DFT results

With r²SCAN+rVV10, we obtain for polar orthorhombic (Pca21) ZrO2 with Gd on 3.12% of the cation sites and Ta on 3.12% of the cation sites (stress-free, one quasi-random Zr30GdTaO64 cell) an average clamped static dielectric constant of 25.3, an ε_aa(0) at fixed strain, a being the long axis of 21.6, a low-frequency dielectric constant along [010], clamped cell of 27.3 and a static dielectric constant along the polar c axis at fixed strain of 27.1. Calculations on tetragonal (P42/nmc) Hf0.5Zr0.5O2 with La on 6.25% of the cation sites, compensating vacancies on 1.56% of the O sites and uncompensated vacancies on 3.12% of the O sites (stress-free, one quasi-random Hf15Zr15La2O61 cell) with HSE (remark: the same calculation in r2SCAN+rVV10 missed its lab check; the tetragonal cell is distorted, and is tetragonal only on average) yield an average clamped static dielectric constant of 34.9, a smallest principal component of the clamped static dielectric tensor of 22.9, an intermediate principal static dielectric constant at constant strain of 37.7 and a highest principal static relative permittivity at constant strain of 44.0. Calculations on vacancy-compensated Ca-doped ZrO2 (monoclinic, P21/c) with 3.12% Ca on cation sites and 1.56% vacancies on O sites (clamped to the polar phase's (111) plane at +3% biaxial strain, in its own lowest orientation, one quasi-random Zr31CaO63 cell) with DFT-LDA (remark: not checked against measurements) yield an average clamped static dielectric constant of 20.7, an out-of-plane static permittivity at fixed strain, long axis about 55° and twofold axis about 55° from the film normal, with the normal inside the obtuse monoclinic angle of 21.0, a one third of the trace of the optical dielectric tensor of 5.36, a smallest principal component of the clamped static dielectric tensor of 17.2, an intermediate principal static dielectric constant at constant strain of 21.8 and a highest principal static relative permittivity at constant strain of 23.0. Calculations on polar orthorhombic (Pca21) Hf0.5Zr0.5O2 with Y on 12.5% of the cation sites and compensating vacancies on 3.12% of the O sites ((001) film at 0% biaxial strain, one quasi-random Hf14Zr14Y4O62 cell) with GGA-PBEsol (remark: not checked against measurements) yield an average clamped static dielectric constant of 25.6, a static relative permittivity ε_r along the film normal at constant strain of 29.5, a one third of the trace of the optical dielectric tensor of 5.14, an ε_aa(0) at fixed strain, a being the long axis of 21.6, a low-frequency dielectric constant along [010], clamped cell of 25.8 and a static dielectric constant along the polar c axis at fixed strain of 29.5. With r²SCAN+rVV10, we obtain for vacancy-compensated Ca-doped HfO2 (monoclinic, P21/c) with 3.12% Ca on cation sites and 1.56% vacancies on O sites (clamped to the polar phase's (111) plane at +1% biaxial strain, in its own lowest orientation, one quasi-random Hf31CaO63 cell) (remark: not checked against measurements) an average clamped static dielectric constant of 18.2, an out-of-plane static permittivity at fixed strain, long axis about 55° and twofold axis about 55° from the film normal, with the normal inside the obtuse monoclinic angle of 19.8, a one third of the trace of the optical dielectric tensor of 4.68, a smallest principal component of the clamped static dielectric tensor of 15.9, an intermediate principal static dielectric constant at constant strain of 18.6 and a highest principal static relative permittivity at constant strain of 20.0. With r²SCAN, we obtain for tetragonal ZrO2 (P42/nmc) whose O sites are 3.12% vacant, uncompensated (clamped to the polar phase's (111) plane at +2% biaxial strain, in its own lowest orientation, Zr32O62 cell) (remark: the same calculation in r2SCAN+rVV10 missed its lab check; the tetragonal cell is distorted, and is tetragonal only on average; functionals disagree widely) an average clamped static dielectric constant of 46.0, a static ε^S_33 in the film frame, fourfold axis at ~55° to the film normal of 31.7, a smallest principal component of the clamped static dielectric tensor of 18.4, an intermediate principal static dielectric constant at constant strain of 39.2 and a highest principal static relative permittivity at constant strain of 80.4. With r²SCAN+rVV10, we obtain for ZrO2, tetragonal, S.G. P42/nmc, 3.12% of cation sites occupied by Te (stress-free, one quasi-random Zr31TeO64 cell) (remark: this method missed its lab check) an average clamped static dielectric constant of 50.0, a smallest principal component of the clamped static dielectric tensor of 19.1, an intermediate principal static dielectric constant at constant strain of 63.8 and a highest principal static relative permittivity at constant strain of 66.9. Calculations on the P21/c monoclinic phase of Hf0.5Zr0.5O2 with Ce dopants occupying 6.25% of cation sites (clamped to the polar phase's (001) plane at 0% biaxial strain, in its own lowest orientation, one quasi-random Hf15Zr15Ce2O64 cell) with DFT-LDA (remark: not checked against measurements) yield an average clamped static dielectric constant of 19.3, a strain-clamped static relative permittivity normal to the film, longest cell axis out of plane and unique twofold axis in plane of 16.2, a one third of the trace of the optical dielectric tensor of 5.31, a smallest principal component of the clamped static dielectric tensor of 15.9, an intermediate principal static dielectric constant at constant strain of 20.3 and a highest principal static relative permittivity at constant strain of 21.6. With r²SCAN+rVV10, we obtain for tetragonal (P42/nmc) Hf0.5Zr0.5O2 with La on 12.5% of the cation sites, Si on 6.25% of the cation sites and compensating vacancies on 3.12% of the O sites (stress-free, one quasi-random Hf13Zr13La4Si2O62 cell) (remark: this method missed its lab check; the tetragonal cell is distorted, and is tetragonal only on average) an average clamped static dielectric constant of 26.4, a smallest principal component of the clamped static dielectric tensor of 24.3, an intermediate principal static dielectric constant at constant strain of 26.3 and a highest principal static relative permittivity at constant strain of 28.6. With r²SCAN+rVV10, we obtain for tetragonal (P42/nmc) Hf0.5Zr0.5O2 with Lu on 6.25% of the cation sites and compensating vacancies on 1.56% of the O sites (clamped to the polar phase's (111) plane at 0% biaxial strain, in its own lowest orientation, one quasi-random Hf15Zr15Lu2O63 cell) (remark: this method missed its lab check) an average clamped static dielectric constant of 45.5, a static ε^S_33 in the film frame, fourfold axis at ~55° to the film normal of 45.7, a smallest principal component of the clamped static dielectric tensor of 19.8, an intermediate principal static dielectric constant at constant strain of 53.7 and a highest principal static relative permittivity at constant strain of 63.1. Calculations on polar orthorhombic (Pca21) ZrO2 with La on 6.25% of the cation sites and H on 3.12% of the anion sites (stress-free, one quasi-random Zr30La2O62H2 cell) with r²SCAN+rVV10 yield an average clamped static dielectric constant of 25.2, an ε_aa(0) at fixed strain, a being the long axis of 21.5, a low-frequency dielectric constant along [010], clamped cell of 26.6 and a static dielectric constant along the polar c axis at fixed strain of 27.5. Calculations on polar orthorhombic (Pca21) ZrO2 with Sr on 3.12% of the cation sites and compensating vacancies on 1.56% of the O sites ((001) film at +2% biaxial strain, one quasi-random Zr31SrO63 cell) with GGA-PBEsol (remark: not checked against measurements) yield an average clamped static dielectric constant of 29.4, a static relative permittivity ε_r along the film normal at constant strain of 30.8, a one third of the trace of the optical dielectric tensor of 5.44, an ε_aa(0) at fixed strain, a being the long axis of 24.3, a low-frequency dielectric constant along [010], clamped cell of 33.0 and a static dielectric constant along the polar c axis at fixed strain of 30.8. With r²SCAN+rVV10, we obtain for dual cation-doped m-ZrO2 (P21/c) with Al on 12.5% and Ge on 6.25% of cation sites and charge-compensating vacancies on 3.12% of O sites (stress-free, one quasi-random Zr26Al4Ge2O62 cell) an average clamped static dielectric constant of 19.6, a smallest principal component of the clamped static dielectric tensor of 16.9, an intermediate principal static dielectric constant at constant strain of 20.4 and a highest principal static relative permittivity at constant strain of 21.4. Calculations on Ti-substituted Pca2₁ Hf0.5Zr0.5O2, 6.25% of cation sites ((001) film at +3% biaxial strain, one quasi-random Hf15Zr15Ti2O64 cell) with GGA-PBEsol (remark: not checked against measurements) yield an average clamped static dielectric constant of 32.0, a static relative permittivity ε_r along the film normal at constant strain of 32.5, a one third of the trace of the optical dielectric tensor of 5.41, an ε_aa(0) at fixed strain, a being the long axis of 23.6, a low-frequency dielectric constant along [010], clamped cell of 40.0 and a static dielectric constant along the polar c axis at fixed strain of 32.5. Calculations on (Gd, Ta) co-doped monoclinic Hf0.5Zr0.5O2 (P21/c) with 12.5% Gd and 12.5% Ta on the cation sites (stress-free, one quasi-random Hf12Zr12Gd4Ta4O64 cell) with HSE yield an average clamped static dielectric constant of 19.4, a smallest principal component of the clamped static dielectric tensor of 16.0, an intermediate principal static dielectric constant at constant strain of 20.0 and a highest principal static relative permittivity at constant strain of 22.1. With r²SCAN, we obtain for ZrO2, tetragonal, S.G. P42/nmc, 6.25% of cation sites occupied by Ce (clamped to the polar phase's (001) plane at +2% biaxial strain, in its own lowest orientation, one quasi-random Zr30Ce2O64 cell) (remark: the same calculation in r2SCAN+rVV10 missed its lab check; the tetragonal cell is distorted, and is tetragonal only on average) an average clamped static dielectric constant of 20.1, a static relative permittivity perpendicular to the film plane, strain held fixed, 4-fold axis lying in the plane of 21.9, a smallest principal component of the clamped static dielectric tensor of 15.8, an intermediate principal static dielectric constant at constant strain of 21.8 and a highest principal static relative permittivity at constant strain of 22.7. Calculations on TiO2:Ba,Ta (rutile, 1 Ba_Ti + 2 Ta_Ti in 8 f.u.) (lowest arrangement found, stress-free, space group Cm, the ideal rutile cell's axes a ≤ b, single domain at 0 K and fixed strain) with r²SCAN+rVV10 with PBEsol's Born charges and ε∞ (remark: this method missed its lab check; the rutile cell is probably only metastable; the rutile cell is partly reconstructed; undoped rutile TiO2 comes out much too soft) yield an average static permittivity ⟨ε_s⟩ of 24.7, an a-axis static dielectric constant of 22.2, a static dielectric constant along b of 22.2 and a zero-frequency relative permittivity for E ∥ c of 29.7. Calculations on tetragonal (P42/nmc) Hf0.5Zr0.5O2 with Cd on 6.25% of the cation sites and compensating vacancies on 3.12% of the O sites (stress-free, one quasi-random Hf15Zr15Cd2O62 cell) with r²SCAN+rVV10 (remark: this method missed its lab check; the tetragonal cell is distorted, and is tetragonal only on average) yield an average clamped static dielectric constant of 29.7, a smallest principal component of the clamped static dielectric tensor of 24.4, an intermediate principal static dielectric constant at constant strain of 29.6 and a highest principal static relative permittivity at constant strain of 35.1. With DFT-LDA, we obtain for monoclinic (P21/c) Hf0.5Zr0.5O2 with La on 6.25% of the cation sites and Ta on 6.25% of the cation sites (clamped to the polar phase's (001) plane at -2% biaxial strain, in its own lowest orientation, one quasi-random Hf14Zr14La2Ta2O64 cell) (remark: not checked against measurements) an average clamped static dielectric constant of 18.9, a strain-clamped static relative permittivity normal to the film, longest cell axis out of plane and unique twofold axis in plane of 15.9, a one third of the trace of the optical dielectric tensor of 5.24, a smallest principal component of the clamped static dielectric tensor of 15.7, an intermediate principal static dielectric constant at constant strain of 19.7 and a highest principal static relative permittivity at constant strain of 21.2. Calculations on a rutile-based superlattice of TiO2 and ZrO2 layered parallel to the (001) plane (3 and 3 cation planes in turn, stress-free, space group Amm2, the ideal rutile cell's axes a ≤ b, single domain at 0 K and fixed strain) with GGA-PBEsol (remark: the same calculation in r2SCAN+rVV10 missed its lab check; the cell is polar, so this may be a frozen ferroelectric's response; undoped rutile TiO2 comes out much too soft) yield an average static permittivity ⟨ε_s⟩ of 395, an out-of-plane static dielectric constant of 83.3, an a-axis static dielectric constant of 550, a static dielectric constant along b of 550 and a zero-frequency relative permittivity for E ∥ c of 83.3. With r²SCAN, we obtain for monoclinic (P21/c) ZrO2 with La on 12.5% of the cation sites and compensating vacancies on 3.12% of the O sites (clamped to the polar phase's (001) plane at 0% biaxial strain, in its own lowest orientation, one quasi-random Zr28La4O62 cell) (remark: not checked against measurements) an average clamped static dielectric constant of 21.3, a strain-clamped static relative permittivity normal to the film, longest cell axis out of plane and unique twofold axis in plane of 18.6, a one third of the trace of the optical dielectric tensor of 4.76, a smallest principal component of the clamped static dielectric tensor of 18.4, an intermediate principal static dielectric constant at constant strain of 22.1 and a highest principal static relative permittivity at constant strain of 23.3. With r²SCAN, we obtain for tetragonal (P42/nmc) ZrO2 with S on 3.12% of the anion sites (stress-free, Zr32O62S2 cell) (remark: the same calculation in r2SCAN+rVV10 missed its lab check; the tetragonal cell is distorted, and is tetragonal only on average; functionals disagree widely) an average clamped static dielectric constant of 43.8, a smallest principal component of the clamped static dielectric tensor of 20.2, an intermediate principal static dielectric constant at constant strain of 47.4 and a highest principal static relative permittivity at constant strain of 63.7. With r²SCAN+rVV10, we obtain for monoclinic (P21/c) HfO2 with Sr on 6.25% of the cation sites and compensating vacancies on 3.12% of the O sites (clamped to the polar phase's (001) plane at -2% biaxial strain, in its own lowest orientation, one quasi-random Hf30Sr2O62 cell) (remark: not checked against measurements) an average clamped static dielectric constant of 17.3, a strain-clamped static relative permittivity normal to the film, longest cell axis out of plane and unique twofold axis in plane of 15.3, a one third of the trace of the optical dielectric tensor of 4.52, a smallest principal component of the clamped static dielectric tensor of 14.8, an intermediate principal static dielectric constant at constant strain of 17.5 and a highest principal static relative permittivity at constant strain of 19.6. Calculations on ZrO2:(La,Ta) in the polar Pca2₁ phase, on 6.25% and 6.25% of cation sites respectively ((001) film at +2% biaxial strain, one quasi-random Zr28La2Ta2O64 cell) with GGA-PBEsol (remark: not checked against measurements) yield an average clamped static dielectric constant of 31.8, a static relative permittivity ε_r along the film normal at constant strain of 32.7, a one third of the trace of the optical dielectric tensor of 5.51, an ε_aa(0) at fixed strain, a being the long axis of 25.1, a low-frequency dielectric constant along [010], clamped cell of 37.7 and a static dielectric constant along the polar c axis at fixed strain of 32.7.